DFT results

Q: What does r²SCAN+rVV10 give for Al2SbAs (space group P-4m2)?
A: The bulk modulus B0 is 66 GPa.